Computed values

## RbGeBr3 [Pm-3m, #221], on the lattice of RbSnBr3
DFT-PBE results
isotropic shear modulus μ (Hill approximation): 7.31 GPa
Hill Young's modulus EH: 17.62 GPa
single-crystal elastic constant C11: 20.95 GPa
single-crystal elastic constant C12: 4.49 GPa
single-crystal elastic constant C44: 6.75 GPa

## MnFeNi [P3m1], -2.25% uniaxial strain along [0001]
DFT-PBEsol results
DOS within ~0.2 eV of EF: 1.245 states/eV per atom
⟨vF⟩: 2.860 10⁵ m/s
E_strained − E_unstrained: 9.005 meV atom⁻¹
uniaxial tensile stress (negative in compression): -12.31 GPa

## CrNbSe4 [Cmmm, #65]
DFT-PBEsol results
heat of formation: -0.5 eV atom⁻¹

## CrCuSeTe [P3m1]
DFT (LDA) results
DOS within ~0.2 eV of EF: 0.254 states/eV per atom
⟨vF⟩: 3.398 10⁵ m/s
spin polarization near the Fermi level: 66.19 %
largest on-site spin moment: 3.010 μB